Relaxed structures from a DFT study of a free-standing (-111) film of 6 cation layers cut from monoclinic (P21/c) Hf0.5Zr0.5O2; Hf and Zr in alternate planes, with 2 H2O taken up on each face, doped with 2 Gd for Hf and 1 O vacancy per 44 Å² cell

They can include metastable forms, forms that only their symmetry keeps from distorting, and reference structures, such as a clean host or a free molecule. Many lattices were held, and may come from another functional. Learned potentials proposed many of the starting structures, and made any amorphous part.

A film (2 Gd, 8 H, 10 Hf, 51 O and 12 Zr atoms), relaxed in r2SCAN+rVV10:
83
Lattice="6.7262 0 0 3.2387 6.5365 0 0 0 35.1" pbc="T T F"
H 1.458 0.787 6.996
H 4.933 0.215 7.202
H 3.712 1.199 7.224
O 4.721 1.156 7.283
O 2.116 1.222 7.545
H 8.28 3.489 7.79
O 8.343 4.343 8.246
O 5.442 3.624 8.809
O 6.763 0.094 8.965
Zr 3.516 4.514 9.34
Hf 5.27 1.592 9.45
O 3.316 2.471 9.47
Zr 1.956 0.914 9.616
O 7.152 6.509 9.613
Hf 6.932 4.52 9.932
O 7.222 2.344 10.221
O 5.025 5.456 10.51
O 8.91 4.623 10.827
O 5.055 1.861 11.474
O 2.246 1.169 11.878
O 6.742 4.287 12.057
Zr 6.999 2.066 12.375
O 0.084 0.03 12.56
Hf 5.255 5.701 12.667
Zr 8.73 5.018 12.84
O 3.97 4.106 12.906
Hf 3.756 2.086 13.062
O 7.218 6.432 13.405
O 1.781 3.012 13.609
O 5.69 2.199 13.959
O 5.042 6.072 14.666
O 8.989 5.292 15.041
O 3.514 1.873 15.213
Zr 6.997 6.205 15.559
O 6.811 4.162 15.66
Hf 2.023 3.278 15.799
Zr 5.501 2.609 15.961
O 7.458 1.708 16.087
Hf 3.754 6.222 16.249
O 3.992 4.027 16.546
O 5.274 0.603 16.771
O 5.694 6.317 17.144
O 8.535 3.675 17.791
O 5.755 2.886 18.186
O 3.516 6.006 18.388
Zr 3.774 3.802 18.69
O 3.581 1.761 18.833
Hf 5.517 0.877 18.967
Zr 2.267 0.214 19.15
O 7.464 5.842 19.256
Hf 7.251 3.813 19.384
O 7.477 1.626 19.711
O 5.282 4.73 19.925
O 2.462 3.92 20.259
O 5.31 1.236 20.975
O 2.512 0.49 21.372
O 7.015 3.59 21.531
Zr 7.233 1.394 21.892
O 3.602 5.885 22.026
Hf 5.527 4.997 22.105
Zr 2.28 4.335 22.257
O 4.216 3.418 22.362
Hf 4.051 1.402 22.581
O 7.473 5.753 22.815
O 2.039 2.325 23.106
O 5.978 1.538 23.496
O 5.395 5.137 24.162
O 2.42 4.633 24.413
O 3.72 1.086 24.69
Zr 7.274 5.487 24.948
Zr 2.211 2.544 25.221
O 7.174 3.595 25.646
Gd 5.659 1.99 25.718
Gd 4.002 5.418 25.837
O 1.052 1.096 25.953
O 3.733 3.216 26.387
O 8.647 6.308 26.537
O 6.075 5.652 26.883
H 2.67 0.03 27.151
H 8.083 6.117 27.298
H 6.237 3.701 27.909
H 4.846 3.097 28.018
O 5.787 2.861 28.104

A film (2 Gd, 8 H, 10 Hf, 51 O and 12 Zr atoms), relaxed in r2SCAN+rVV10:
83
Lattice="6.7262 0 0 3.2387 6.5365 0 0 0 35.6" pbc="T T F"
H 1.598 0.74 7.02
H 5.073 0.189 7.235
O 4.854 1.129 7.313
H 3.844 1.165 7.252
O 2.254 1.177 7.569
H 8.405 3.484 7.811
O 8.472 4.333 8.274
O 5.571 3.609 8.836
O 0.165 0.076 8.995
Zr 3.646 4.496 9.37
Hf 5.399 1.576 9.477
O 3.443 2.452 9.485
Zr 2.084 0.896 9.642
O 7.283 6.493 9.651
Hf 7.061 4.503 9.961
O 7.351 2.327 10.245
O 5.155 5.439 10.538
O 2.315 4.596 10.858
O 5.182 1.855 11.5
O 2.374 1.156 11.905
O 6.87 4.271 12.086
Zr 7.127 2.051 12.402
O 0.21 0.014 12.577
Hf 5.382 5.687 12.694
O 4.1 4.093 12.945
Zr 8.856 5.004 12.868
Hf 3.884 2.072 13.09
O 7.344 6.419 13.429
O 1.909 2.997 13.637
O 5.82 2.173 13.987
O 5.167 6.075 14.69
O 9.114 5.285 15.067
O 3.641 1.863 15.242
Zr 7.122 6.196 15.585
O 6.934 4.151 15.665
Hf 2.148 3.269 15.828
Zr 5.626 2.603 15.986
O 0.861 1.701 16.133
Hf 3.88 6.212 16.273
O 4.115 4.019 16.567
O 5.4 0.594 16.796
O 5.822 6.284 17.173
O 1.924 3.704 17.812
O 5.876 2.891 18.205
O 3.637 6.004 18.413
Zr 3.896 3.8 18.716
O 3.696 1.753 18.815
Hf 5.637 0.879 18.979
Zr 2.383 0.212 19.173
O 7.597 5.849 19.318
Hf 7.362 3.817 19.408
O 0.867 1.632 19.724
O 5.4 4.733 19.946
O 2.586 3.867 20.287
O 5.416 1.317 20.977
O 2.637 0.512 21.386
O 7.122 3.627 21.558
Zr 7.345 1.419 21.899
O 3.708 5.904 21.941
Hf 5.641 5.037 22.166
Zr 2.387 4.381 22.252
O 4.352 3.461 22.478
Hf 4.159 1.427 22.571
O 7.61 5.788 22.849
O 2.148 2.363 23.076
O 6.106 1.486 23.522
O 5.465 5.423 24.181
O 2.588 4.643 24.4
O 3.762 1.171 24.677
Zr 7.454 5.562 25.013
Zr 2.376 2.679 25.152
O 7.259 3.559 25.385
Gd 5.656 2.037 25.697
Gd 4.081 5.516 25.871
O 3.868 3.326 26.341
O 8.79 6.445 26.307
O 1.326 1.262 26.41
O 6.19 5.449 26.918
H 1.078 1.652 27.26
H 6.491 6.177 27.469
H 6.396 3.956 27.622
O 6.357 3.004 27.954
H 5.627 2.993 28.58

A film (2 Gd, 8 H, 10 Hf, 51 O and 12 Zr atoms), relaxed in r2SCAN+rVV10:
83
Lattice="6.7262 0 0 3.2387 6.5365 0 0 0 35.1" pbc="T T F"
H 1.549 0.709 7.009
H 5.021 0.141 7.214
H 3.797 1.123 7.241
O 4.807 1.081 7.3
O 2.205 1.145 7.559
H 8.369 3.41 7.804
O 8.431 4.265 8.26
O 5.529 3.548 8.823
O 0.124 0.016 8.979
Zr 3.604 4.437 9.353
Hf 5.357 1.515 9.464
O 3.403 2.393 9.482
Zr 2.043 0.837 9.632
O 7.24 6.431 9.629
Hf 7.02 4.442 9.946
O 7.309 2.266 10.233
O 5.114 5.378 10.524
O 2.272 4.542 10.842
O 5.141 1.787 11.487
O 2.333 1.093 11.891
O 6.829 4.208 12.071
Zr 7.085 1.988 12.389
O 3.408 6.488 12.567
Hf 5.341 5.623 12.679
O 4.058 4.028 12.928
Zr 8.815 4.94 12.854
Hf 3.842 2.008 13.077
O 7.302 6.355 13.415
O 1.868 2.933 13.624
O 5.778 2.11 13.974
O 5.125 6.009 14.676
O 9.072 5.219 15.053
O 3.599 1.797 15.228
Zr 7.08 6.13 15.571
O 6.893 4.084 15.651
Hf 2.106 3.203 15.816
Zr 5.584 2.539 15.974
O 0.82 1.635 16.123
Hf 3.838 6.145 16.259
O 4.071 3.953 16.554
O 5.358 0.528 16.782
O 5.781 6.213 17.158
O 1.88 3.641 17.801
O 5.831 2.826 18.191
O 3.593 5.936 18.398
Zr 3.851 3.732 18.705
O 3.65 1.684 18.787
Hf 5.591 0.813 18.959
Zr 2.34 0.146 19.157
O 7.555 5.783 19.308
Hf 7.321 3.751 19.397
O 0.819 1.564 19.704
O 5.358 4.666 19.93
O 2.543 3.785 20.283
O 5.361 1.271 20.955
O 2.594 0.446 21.364
O 7.078 3.564 21.55
Zr 7.29 1.34 21.87
O 3.652 5.829 21.89
Hf 5.595 4.977 22.14
Zr 2.345 4.313 22.254
O 4.308 3.401 22.477
Hf 4.117 1.371 22.559
O 7.576 5.732 22.836
O 2.082 2.276 23.051
O 6.057 1.382 23.495
O 5.395 5.46 24.123
O 2.554 4.537 24.424
O 3.742 1.178 24.68
Zr 7.386 5.518 24.978
Zr 2.182 2.524 25.105
O 7.104 3.539 25.22
Gd 5.659 1.936 25.694
Gd 4.018 5.586 25.814
O 1.119 1.226 26.148
O 8.679 6.35 26.315
O 3.703 3.277 26.531
O 6.084 5.398 26.88
H 3.767 3.057 27.466
H 6.416 6.091 27.457
H 6.204 3.933 27.62
O 6.09 2.983 27.934
H 6.977 2.642 28.091

A film (2 Gd, 8 H, 10 Hf, 51 O and 12 Zr atoms), relaxed in r2SCAN+rVV10:
83
Lattice="6.7262 0 0 3.2387 6.5365 0 0 0 35" pbc="T T F"
H 1.625 0.727 6.986
H 5.098 0.175 7.203
H 3.868 1.15 7.223
O 4.878 1.115 7.284
O 2.28 1.164 7.537
H 8.43 3.467 7.779
O 8.496 4.317 8.24
O 5.596 3.593 8.804
O 0.19 0.06 8.963
Zr 3.67 4.48 9.336
Hf 5.424 1.56 9.445
O 3.468 2.436 9.454
Zr 2.11 0.88 9.611
O 7.308 6.477 9.619
Hf 7.086 4.488 9.928
O 7.376 2.312 10.213
O 5.179 5.423 10.506
O 2.34 4.581 10.825
O 5.206 1.84 11.467
O 2.398 1.14 11.872
O 6.895 4.256 12.053
Zr 7.15 2.035 12.369
O 3.473 6.535 12.544
Hf 5.407 5.672 12.662
Zr 8.881 4.988 12.836
O 4.124 4.077 12.914
Hf 3.908 2.056 13.057
O 7.368 6.403 13.397
O 1.933 2.981 13.603
O 5.843 2.157 13.954
O 5.191 6.061 14.657
O 9.138 5.27 15.034
O 3.664 1.847 15.209
O 6.957 4.136 15.63
Zr 7.147 6.181 15.553
Hf 2.172 3.254 15.792
Zr 5.65 2.587 15.951
O 0.885 1.686 16.098
Hf 3.904 6.198 16.24
O 4.139 4.004 16.532
O 5.424 0.579 16.764
O 5.846 6.27 17.141
O 1.947 3.689 17.775
O 5.899 2.875 18.17
O 3.66 5.99 18.379
Zr 3.921 3.787 18.678
O 3.721 1.739 18.784
Hf 5.66 0.864 18.949
Zr 2.407 0.201 19.142
O 7.62 5.834 19.287
Hf 7.385 3.801 19.37
O 0.888 1.617 19.692
O 5.423 4.718 19.91
O 2.608 3.852 20.244
O 5.439 1.298 20.951
O 2.658 0.498 21.355
O 7.144 3.61 21.522
Zr 7.363 1.403 21.875
O 3.727 5.889 21.904
Hf 5.661 5.022 22.122
Zr 2.408 4.364 22.205
O 4.37 3.445 22.429
Hf 4.188 1.414 22.55
O 7.625 5.771 22.81
O 2.174 2.346 23.037
O 6.134 1.473 23.508
O 5.479 5.39 24.142
O 2.592 4.626 24.35
O 3.794 1.151 24.653
Zr 7.453 5.538 24.959
Zr 2.389 2.66 25.104
O 7.272 3.537 25.384
Gd 5.682 1.991 25.745
Gd 4.071 5.466 25.818
O 3.891 3.3 26.281
O 8.796 6.377 26.285
O 1.362 1.263 26.377
H 2.052 0.772 26.864
O 6.166 5.623 26.884
H 6.836 5.968 27.484
H 6.223 3.907 27.708
H 7.184 2.742 28.014
O 6.245 2.964 27.985

A film (2 Gd, 8 H, 10 Hf, 51 O and 12 Zr atoms), relaxed in r2SCAN+rVV10:
83
Lattice="6.7262 0 0 3.2387 6.5365 0 0 0 35.2" pbc="T T F"
H 1.583 0.942 7.02
H 5.038 0.31 7.196
H 3.837 1.315 7.245
O 4.845 1.253 7.295
O 2.239 1.372 7.575
H 8.442 3.502 7.829
O 8.489 4.368 8.269
O 5.579 3.671 8.829
O 0.182 0.155 8.97
Zr 3.655 4.57 9.36
Hf 5.411 1.643 9.469
O 3.46 2.532 9.542
O 4.038 0.024 9.581
Zr 2.096 0.971 9.639
Hf 7.07 4.577 9.943
O 7.36 2.397 10.253
O 5.163 5.514 10.525
O 9.035 4.732 10.833
O 5.204 1.84 11.498
O 2.384 1.195 11.906
O 6.882 4.332 12.068
Zr 7.132 2.104 12.399
O 0.232 0.08 12.667
Hf 5.394 5.732 12.695
O 4.089 4.134 12.842
Zr 8.87 5.052 12.856
Hf 3.901 2.125 13.079
O 7.36 6.46 13.45
O 1.919 3.051 13.624
O 5.813 2.335 13.965
O 5.204 5.954 14.711
O 9.123 5.273 15.075
O 3.664 1.88 15.22
Zr 7.137 6.202 15.595
Hf 2.167 3.259 15.815
O 0.836 1.68 15.941
O 6.973 4.18 15.883
Zr 5.645 2.589 16.006
Hf 3.891 6.222 16.277
O 4.131 4.015 16.608
O 5.412 0.591 16.824
O 5.812 6.523 17.143
O 2.006 3.332 17.839
O 5.876 2.762 18.239
O 3.674 5.968 18.395
Zr 3.903 3.715 18.746
Hf 5.684 0.757 19.106
O 7.554 5.756 19.081
Zr 2.402 0.188 19.168
O 3.828 1.712 19.322
Hf 7.417 3.732 19.376
O 0.839 1.589 19.827
O 5.431 4.708 19.901
O 2.568 4.044 20.2
O 5.734 0.391 21.236
O 2.457 0.321 21.353
O 7.127 3.514 21.503
Zr 5.645 4.875 22.042
Zr 0.727 1.403 22.061
O 4.303 3.507 22.217
Gd 2.334 4.572 22.342
Gd 4.095 1.35 22.672
O 2.133 2.369 23.253
O 4.205 6.003 23.262
O 7.088 5.558 23.383
O 6.109 1.759 23.59
O 2.42 4.638 24.629
O 3.913 1.153 25.046
Hf 4.039 5.712 25.302
Hf 2.496 2.692 25.394
O 4.523 3.65 25.449
Zr 7.497 5.621 25.416
O 1.167 1.163 25.572
Zr 5.924 2.062 25.596
O 7.279 3.597 25.893
O 9.107 6.472 26.306
O 5.732 5.657 26.634
H 5.723 4.756 26.993
O 2.863 2.821 27.438
O 5.25 2.212 27.78
H 4.232 2.466 27.767
H 2.173 2.545 28.045
H 5.317 1.339 28.18

A film (2 Gd, 8 H, 10 Hf, 51 O and 12 Zr atoms), relaxed in r2SCAN+rVV10:
83
Lattice="6.7262 0 0 3.2387 6.5365 0 0 0 35.2" pbc="T T F"
H 1.533 0.954 6.979
H 4.99 0.304 7.149
H 3.796 1.317 7.203
O 4.803 1.248 7.252
O 2.192 1.38 7.535
H 8.409 3.481 7.793
O 8.452 4.351 8.228
O 5.54 3.657 8.788
O 0.143 0.143 8.928
Zr 3.615 4.556 9.319
Hf 5.372 1.63 9.428
O 3.997 0.011 9.532
O 3.422 2.52 9.506
Zr 2.056 0.96 9.597
Hf 7.032 4.564 9.9
O 7.322 2.385 10.213
O 5.125 5.502 10.483
O 8.996 4.723 10.791
O 5.167 1.824 11.457
O 2.346 1.183 11.863
O 6.844 4.32 12.026
Zr 7.095 2.091 12.358
O 0.195 0.068 12.626
Hf 5.357 5.72 12.652
O 4.051 4.122 12.798
Zr 8.832 5.041 12.813
Hf 3.863 2.113 13.036
O 7.322 6.449 13.408
O 1.882 3.04 13.582
O 5.776 2.324 13.921
O 5.168 5.943 14.668
O 9.087 5.264 15.032
O 3.628 1.869 15.176
Zr 7.1 6.191 15.552
Hf 2.131 3.25 15.77
O 6.937 4.169 15.837
O 7.526 1.67 15.896
Zr 5.609 2.58 15.96
Hf 3.856 6.212 16.233
O 4.094 4.006 16.561
O 5.376 0.582 16.783
O 5.777 6.514 17.1
O 1.969 3.325 17.793
O 5.839 2.757 18.189
O 3.638 5.957 18.349
Zr 3.867 3.708 18.697
O 7.519 5.748 19.044
Zr 2.365 0.185 19.129
Hf 5.649 0.75 19.053
O 3.796 1.705 19.277
Hf 7.38 3.723 19.331
O 0.795 1.582 19.779
O 5.393 4.702 19.857
O 2.534 4.027 20.151
O 5.703 0.376 21.192
O 2.421 0.326 21.306
O 7.094 3.511 21.46
Zr 7.404 1.4 22.03
Zr 5.613 4.879 21.995
O 4.265 3.516 22.188
Gd 2.298 4.597 22.276
Gd 4.074 1.352 22.624
O 2.103 2.368 23.217
O 4.186 6.013 23.219
O 7.054 5.566 23.322
O 6.077 1.743 23.558
O 2.381 4.655 24.548
O 3.868 1.156 24.99
Hf 2.437 2.697 25.275
Hf 3.995 5.721 25.255
Zr 7.457 5.627 25.36
O 4.428 3.652 25.456
O 1.121 1.172 25.569
Zr 5.865 2.066 25.629
O 7.258 3.606 25.823
O 9.067 6.449 26.258
O 5.694 5.654 26.581
H 5.679 4.761 26.963
O 2.816 2.628 27.433
H 3.858 2.448 27.644
O 5.234 2.242 27.672
H 2.279 1.98 27.898
H 5.441 1.48 28.221

A film (2 Gd, 8 H, 10 Hf, 51 O and 12 Zr atoms), relaxed in r2SCAN+rVV10:
83
Lattice="6.7262 0 0 3.2387 6.5365 0 0 0 35" pbc="T T F"
H 1.584 0.717 6.986
H 5.06 0.161 7.199
H 3.831 1.137 7.221
O 4.84 1.1 7.283
O 2.24 1.154 7.536
H 8.394 3.44 7.77
O 8.46 4.292 8.23
O 5.554 3.574 8.795
O 0.153 0.037 8.958
Zr 3.633 4.46 9.324
Hf 5.386 1.539 9.447
O 3.433 2.416 9.457
Zr 2.071 0.863 9.611
O 7.269 6.455 9.616
Hf 7.045 4.463 9.918
O 7.336 2.29 10.203
O 5.141 5.403 10.506
O 2.296 4.56 10.808
O 5.174 1.821 11.471
O 2.352 1.126 11.871
O 6.849 4.219 12.042
Zr 7.114 2.01 12.376
O 3.433 6.505 12.544
Hf 5.368 5.649 12.65
Zr 8.827 4.956 12.809
O 4.088 4.049 12.89
Hf 3.878 2.033 13.062
O 7.312 6.381 13.35
O 1.886 2.956 13.61
O 5.836 2.096 13.99
O 5.09 5.991 14.684
O 9.085 5.2 14.989
O 3.657 1.93 15.202
Gd 7.12 6.185 15.612
O 6.941 4.022 15.71
Hf 2.144 3.218 15.826
Zr 5.616 2.6 15.99
Zr 3.741 6.16 16.128
O 1.026 1.594 16.208
O 4.099 4.016 16.599
O 5.487 0.657 16.734
O 1.947 3.688 17.852
O 5.819 2.964 18.238
O 4.038 6.066 18.223
O 7.124 5.807 18.558
Zr 3.867 3.856 18.748
Gd 5.613 0.771 19.02
O 3.574 1.86 19.067
Zr 2.322 0.304 19.429
Hf 7.283 3.888 19.389
O 7.58 1.734 19.917
O 5.351 4.777 20.103
O 2.436 4.518 20.222
O 5.355 1.114 21.213
O 2.591 0.449 21.494
O 7.122 3.662 21.595
Zr 7.246 1.443 22.044
Hf 5.582 4.985 22.248
O 4.206 3.442 22.273
Zr 2.322 4.384 22.343
O 3.68 5.957 22.326
Hf 4.068 1.441 22.728
O 7.534 5.758 23.055
O 2.109 2.354 23.193
O 5.939 1.84 23.615
O 5.401 5.19 24.27
O 2.546 4.531 24.557
O 3.82 1.129 24.85
Zr 7.357 5.466 25.181
O 0.997 0.965 25.438
Hf 2.36 2.543 25.431
O 7.199 3.487 25.633
Zr 5.772 1.883 25.672
Hf 4.047 5.472 25.709
O 4.231 3.377 26.16
O 8.874 6.375 26.288
O 5.851 5.714 26.831
H 2.633 0.073 27.228
O 2.254 1.997 27.459
H 7.402 2.109 27.868
O 6.394 2.203 27.874
H 2.917 2.419 28.014
H 6.24 3.148 28.013

A film (2 Gd, 8 H, 10 Hf, 51 O and 12 Zr atoms), relaxed in r2SCAN+rVV10:
83
Lattice="6.7262 0 0 3.2387 6.5365 0 0 0 35" pbc="T T F"
H 1.55 1.011 6.988
H 4.972 0.316 7.095
H 3.793 1.344 7.193
O 4.804 1.261 7.22
O 2.207 1.434 7.549
H 1.731 3.412 7.809
O 8.483 4.295 8.226
O 5.55 3.626 8.777
O 0.177 0.118 8.898
Zr 3.634 4.532 9.317
Hf 5.394 1.593 9.395
O 7.235 6.515 9.453
Zr 2.083 0.928 9.606
O 3.452 2.497 9.563
Hf 7.046 4.541 9.881
O 7.334 2.359 10.195
O 5.141 5.476 10.495
O 8.999 4.77 10.766
O 5.204 1.652 11.435
O 2.359 1.127 11.877
O 6.858 4.281 11.996
Zr 7.102 2.045 12.329
O 0.255 0.026 12.736
O 4.034 4.05 12.723
Hf 5.367 5.639 12.7
Zr 8.836 5.041 12.792
Hf 3.922 2.039 13.013
O 7.276 6.375 13.449
O 1.876 3.036 13.567
O 5.813 2.337 13.845
O 5.22 5.541 14.802
O 9.079 5.262 14.959
O 3.605 1.774 15.131
Zr 2.134 3.181 15.626
Zr 7.125 6.14 15.659
O 0.888 1.613 15.988
Gd 5.57 2.709 16.035
Hf 3.809 6.16 16.304
O 7.291 4.203 16.487
O 5.366 0.533 16.827
O 3.665 3.98 16.818
O 5.713 6.292 17.192
O 5.692 2.836 18.318
O 3.56 6.014 18.449
O 3.449 1.893 18.805
Zr 3.954 3.881 18.914
Hf 5.563 0.903 19.053
Zr 2.312 0.286 19.217
O 7.486 6.003 19.319
Gd 7.288 3.854 19.437
O 0.777 1.568 19.838
O 5.324 4.829 20.077
O 2.595 4 20.345
O 5.319 1.365 21.047
O 2.581 0.537 21.457
O 7.091 3.667 21.705
Zr 7.298 1.457 21.993
O 3.628 5.967 22.149
Hf 5.594 5.079 22.234
Zr 2.33 4.381 22.392
O 4.279 3.51 22.477
Hf 4.066 1.483 22.674
O 7.555 5.83 23.005
O 2.12 2.364 23.196
O 5.98 1.664 23.571
O 5.385 5.419 24.23
O 2.559 4.615 24.548
O 3.83 1.211 24.84
Zr 7.369 5.559 25.144
Hf 2.383 2.62 25.424
O 1.024 1.058 25.536
O 7.175 3.562 25.473
Zr 5.789 1.949 25.618
Hf 4.058 5.558 25.708
O 4.269 3.468 26.105
O 8.879 6.44 26.272
O 5.884 5.743 26.829
H 2.691 0.081 27.257
O 2.243 2.247 27.471
H 7.379 2.317 27.84
O 6.37 2.377 27.811
H 6.173 3.32 27.905
H 2.907 2.683 28.012

A film (2 Gd, 8 H, 10 Hf, 51 O and 12 Zr atoms), relaxed in r2SCAN+rVV10:
83
Lattice="6.7262 0 0 3.2387 6.5365 0 0 0 34.9" pbc="T T F"
H 1.619 1.059 6.982
H 4.998 0.292 7.072
O 4.859 1.24 7.207
H 3.851 1.348 7.192
O 2.27 1.465 7.562
H 1.823 3.323 7.851
O 8.561 4.214 8.26
O 5.606 3.561 8.784
O 0.256 0.059 8.89
Hf 5.472 1.526 9.386
Zr 3.696 4.466 9.353
O 7.282 6.454 9.402
Zr 2.146 0.866 9.605
O 3.521 2.445 9.649
Hf 7.111 4.479 9.887
O 7.401 2.304 10.202
O 5.213 5.408 10.5
O 9.045 4.805 10.792
O 5.304 1.512 11.415
O 2.36 1.009 11.842
O 6.93 4.19 12.008
Zr 7.166 1.954 12.365
O 4.08 4.006 12.629
Hf 5.457 5.549 12.704
Zr 8.877 4.934 12.825
Hf 3.945 1.997 12.916
O 3.601 6.475 13.115
O 7.359 6.409 13.358
O 1.976 2.943 13.517
O 5.811 2.276 13.786
O 5.583 5.149 14.755
O 3.674 1.783 15.067
O 8.708 5.013 15.087
Zr 7.156 6.331 15.581
Zr 2.274 3.119 15.829
O 0.915 1.751 15.915
Gd 5.649 2.744 15.937
Gd 3.844 6.119 16.128
O 3.97 3.92 16.691
O 5.353 0.625 16.789
O 5.893 6.24 17.131
O 8.419 3.714 17.72
O 5.788 2.894 18.296
O 3.603 6.008 18.446
O 3.59 1.764 18.791
Zr 3.817 3.814 18.776
Hf 5.576 0.876 18.976
Zr 2.316 0.215 19.163
O 7.516 5.859 19.327
Hf 7.276 3.827 19.42
O 7.533 1.636 19.749
O 5.324 4.741 19.965
O 2.483 3.888 20.29
O 5.335 1.283 20.984
O 2.56 0.483 21.365
O 7.051 3.618 21.578
Zr 7.285 1.408 21.899
O 3.609 5.909 22.031
Hf 5.562 5.02 22.129
Zr 2.303 4.334 22.304
O 4.253 3.454 22.378
Hf 4.054 1.431 22.583
O 7.527 5.769 22.913
O 2.094 2.319 23.104
O 5.964 1.622 23.483
O 5.356 5.368 24.131
O 2.537 4.566 24.46
O 3.808 1.162 24.741
Zr 7.344 5.509 25.051
Hf 2.361 2.57 25.331
O 1.004 1.008 25.446
O 7.153 3.513 25.381
Zr 5.768 1.9 25.527
Hf 4.036 5.508 25.614
O 4.248 3.416 26.012
O 8.854 6.392 26.177
O 5.862 5.694 26.735
H 2.669 0.031 27.162
O 2.223 2.196 27.378
O 6.352 2.326 27.72
H 7.361 2.266 27.748
H 6.154 3.269 27.817
H 2.888 2.633 27.918

A film (2 Gd, 8 H, 10 Hf, 51 O and 12 Zr atoms), relaxed in r2SCAN+rVV10:
83
Lattice="6.7262 0 0 3.2387 6.5365 0 0 0 35" pbc="T T F"
H 1.577 0.992 6.999
H 5.031 0.305 7.158
H 3.851 1.329 7.223
O 4.856 1.249 7.271
O 2.236 1.411 7.56
H 1.751 3.426 7.817
O 8.509 4.302 8.245
O 5.591 3.617 8.813
O 0.199 0.12 8.937
Zr 3.664 4.527 9.339
Hf 5.425 1.596 9.459
O 7.277 6.518 9.518
Zr 2.109 0.935 9.614
O 3.478 2.496 9.563
Hf 7.089 4.533 9.909
O 7.372 2.351 10.248
O 5.179 5.477 10.488
O 9.038 4.742 10.798
O 5.228 1.738 11.497
O 2.388 1.136 11.881
O 6.902 4.274 12.032
Zr 7.142 2.046 12.392
Hf 5.414 5.667 12.642
O 4.081 4.067 12.726
O 0.254 0.035 12.753
Zr 8.882 4.981 12.841
Hf 3.904 2.071 13.065
O 7.373 6.404 13.426
O 1.932 2.983 13.622
O 5.812 2.401 13.953
O 5.261 5.718 14.659
O 9.087 5.135 15.049
O 3.68 1.799 15.193
Zr 7.148 6.097 15.588
O 0.829 1.612 15.84
Hf 2.209 3.141 15.886
Zr 5.633 2.532 15.985
Hf 3.921 6.144 16.158
O 7.069 4.079 16.28
O 4.118 4.011 16.559
O 5.447 0.546 16.711
O 5.801 6.423 17.017
O 2.322 2.77 17.938
O 5.462 2.608 18.294
O 3.657 5.931 18.293
Zr 3.912 3.931 18.764
Zr 5.752 0.731 19.068
O 7.631 5.898 19.128
Gd 2.398 0.352 19.162
Gd 7.327 3.721 19.324
O 7.453 1.53 19.925
O 5.346 4.764 19.987
O 2.65 3.846 20.311
O 5.192 1.288 20.971
O 2.554 0.49 21.514
O 7.096 3.608 21.647
Zr 7.29 1.413 22.023
O 3.587 5.908 22.035
Hf 5.581 5.008 22.151
Zr 2.319 4.327 22.35
O 4.269 3.456 22.479
Hf 4.033 1.429 22.666
O 7.546 5.764 22.967
O 2.093 2.325 23.192
O 5.954 1.586 23.551
O 5.357 5.39 24.165
O 2.543 4.565 24.508
O 3.804 1.16 24.825
Zr 7.348 5.505 25.093
Hf 2.362 2.58 25.406
O 7.148 3.51 25.427
O 1.007 1.015 25.525
Zr 5.766 1.896 25.605
Hf 4.046 5.509 25.655
O 4.253 3.42 26.071
O 8.86 6.385 26.228
O 5.868 5.678 26.785
H 2.68 0.009 27.22
O 2.206 2.246 27.456
O 6.343 2.345 27.786
H 7.354 2.296 27.817
H 6.136 3.287 27.872
H 2.864 2.686 28.001
